DFT results

Calculations on one Cl2 molecule in OSG network (SiCOH) of composition Si₃₂C₁₆O₄₈H₃₂ whose bridging units are 25% CH₂ with transition-state theory on r²SCAN+rVV10 (remark: not checked against measurements; the glass is a bond-switching model; for the intact gas, which may also react with the glass; may be too low, as a cell with no path isn't counted; uncertain by an order of magnitude or more; a real film may be far more permeable; in some cells one of the path's saddles is unconfirmed, so the barrier may be too low) yield a log10 P (P in mol m⁻¹ s⁻¹ Pa⁻¹, dilute gas, 200 °C, median of 2 cells) of -41.3 and a log10 P (P in mol m⁻¹ s⁻¹ Pa⁻¹, dilute gas, 400 °C, median of 2 cells) of -33.7.